| compound | space group | case | theory | remark | result |
|---|---|---|---|---|---|
| fluorinated monoclinic HfO2(-111), with 18.3 F per nm² | - | reaction Hf* + 4 F* + NH3(g) → Hf vacancy + HfF4(NH3)(g) at a top Hf atom (originally bonded to 6 F; already out on the surface, 6.3 Å from its lattice site), in a rebuilt form of the surface, 1.31 nm² cell | rev-vdW-DF2//r²SCAN+rVV10 | not checked against measurements; the surface has many rebuilt forms, and lower ones may exist; the surface is metastable, as it has a lower form | overall reaction energy per atom removed 1.03 eV |
| monoclinic HfO2 | P21/c | F on O's site next to Sr on Hf's site, charge 0, spin 1/2, on the O site with 3 Hf at a mean 2.08 Å, about C1 symmetry, nucleus: F with 2 Hf at 2.07 to 2.20 Å and 1 Sr at 2.30 Å, part of the defect, 3.09 Å from the atom with the most spin | hybrid DFT (HSE06) | this charge is never the stable one; in a test radical the isotropic part was over 25% off the all-electron value | principal fluorine-19 hyperfine coupling closest to zero -2.21 MHz; principal value of A(¹⁹F) with the second-largest magnitude -2.74 MHz; largest-magnitude ¹⁹F HFC tensor principal component 2.90 MHz; core-polarisation correction to a_iso(¹⁹F) -0.07 MHz |
| amorphous indium zinc oxide with an atomic In:Zn ratio of 1:2 | - | O atom (bonded to 3 Zn at 1.87 to 1.91 Å), undefected host, quenched structure no. 6 | r²SCAN with semicore states | such values missed their lab check; a learned potential made the glass | ¹⁷O C_Q 4.94 MHz |
| gaseous MoO2F | - | name: fluorodioxomolybdenum | binary-encounter-Bethe (BEB) theory on G0W0 levels//ωB97X-D3(BJ) | not checked against measurements | total electron-impact ionization cross section at 70 eV 8.23 Å²; total electron-impact ionization cross section at 100 eV 8.53 Å²; total electron-impact ionization cross section at 200 eV 7.47 Å²; total electron-impact ionization cross section at 500 eV 4.76 Å²; total electron-impact ionization cross section at 1000 eV 2.98 Å² |
| HF oxidative addition at Rh(Me-amd)(CO) forming RhH(Me-amd)F(CO) in the gas phase | - | Me-amd: N,N'-dimethylacetamidinate | ωB97X-D3(BJ) | - | F–H distance in the product (broken bond) 2.71 Å; MBO(F···H) for the cleaved bond in the product 0.00; distance between the newly bonded Rh and F atoms in the product 1.95 Å; Mayer bond order of the product's new rhodium–fluorine bond 0.67; distance between the newly bonded Rh and H atoms in the product 1.49 Å; Mayer bond order of the product's new rhodium–hydrogen bond 0.96 |
| antipolar orthorhombic (Pbca) HfO2 with S on 1.56% of the anion sites | - | no external stress, supercell composition Hf₃₂O₆₃S | r²SCAN+rVV10 | - | mean q_B(Hf) 2.72 e; mean q_B(O) -1.36 e; mean q_B(S) -1.15 e |
| cubic AuAl₂ | Fm3̄m | zinc-on-gold substitution, chemical-potential range limited by precipitation of the pure elements or by vacancies forming spontaneously, without other compounds as competing phases | DFT (r2SCAN) | not checked against measurements | Zn impurity formation energy in the Au-rich limit, referenced to bulk Zn 1.43 eV; Zn impurity formation energy in the Al-rich limit, referenced to bulk Zn -0.02 eV |
| 2H-MoS₂ (P63/mmc) substitutionally doped with bromine to 7.7×10²⁰ cm⁻³ (2.08% of the sulfur sites) | - | bulk, supercell with neutral dopants, fixed undoped r2SCAN+rVV10 lattice, Wyckoff site symmetry 3m, spin-orbit coupling omitted | LAK on r²SCAN+rVV10 geometries | not checked against measurements; another form is close in energy, and other methods may prefer it; one dopant per cell can't show mixed charge states | number of itinerant carriers in the host bands per dopant 0.00 |
| amorphous indium gallium zinc oxide with an atomic ratio of In:Ga:Zn = 3:1:1 | - | In atom (bonded to 6 O; 3.67 Å from the defect) at an O vacancy holding two H (charge 0; as two H on metals; the missing O was bonded to 4 In; nearest metals In at 2.1 Å, In at 2.2 Å, In at 2.4 Å, In at 2.6 Å and In at 3.8 Å) | DFT (r2SCAN) | not checked against measurements; a learned potential made the glass; the structure isn't a minimum in HSE06; with the core hole its sign may differ | initial-state ΔBE(In 1s) vs. the In mean in the defect-free film 0.01 eV; initial-state indium 1s core-electron binding energy minus that of the same atom without the defect -0.13 eV |
| alpha-Al₂O₃ | - | iridium interstitial defect, charge -2, spin 1/2, about C1 symmetry, nucleus: Al with 4 O at 1.76 to 1.90 Å and 1 Ir at 2.25 Å, 2.25 Å from the atom with the most spin | PBEsol on HSE06 geometries | a lower, rearranged state exists | ²⁷Al quadrupolar coupling constant 7.75 MHz; N↑ − N↓ in the atom's Voronoi cell 0.003 electrons |
| clean NiO(100) surface | - | etch step CF3I(g) → CF3 (near the surface, with no covalent bond to it) + I (on 2 Ni) (CF3I breaking its C-I bond), cell area 1.38 nm² | rev-vdW-DF2//r²SCAN+rVV10 | not checked against measurements; its electronic state is in doubt; no Hubbard U; the product is barely a minimum | reaction energy referenced to the separated reactants 0.24 eV |
| monoclinic InGaZnO₄ | P2/m | complex of a nitrogen-on-oxygen substitution and a nitrogen-on-oxygen substitution, Ga and Zn ordered in rows, charge +1, spin 1/2, on the O site with 2 Ga and 2 Zn at a mean 1.99 Å and the O site with 2 Ga and 2 Zn at a mean 1.99 Å, about C2h symmetry, nucleus: N with 1 N at 1.39 Å, 1 Ga at 1.85 Å and 2 Zn at 2.27 to 2.29 Å, part of the defect and with the most spin, mean of 2 alike | hybrid DFT (HSE06) | the sign means little, as η is near 1 | C_Q(¹⁴N) -3.32 MHz; quadrupole asymmetry parameter 0.97 |